With transition-state theory on RPBE with PBEsol's prefactor, we obtain for a single B adatom on W(211) (remark: the same calculation in r2SCAN+rVV10 missed its lab check on barriers; the saddle lies beneath the surface; the prefactor is assumed, and may be tenfold off) a hopping rate per path in the second easiest direction at 25 °C of 2.9e-12 s⁻¹, a hopping rate per path in the second easiest direction at 100 °C of 2.6e-07 s⁻¹, a hopping rate per path in the second easiest direction at 250 °C of 0.11 s⁻¹ and a hopping rate per path in the second easiest direction at 400 °C of 160 s⁻¹.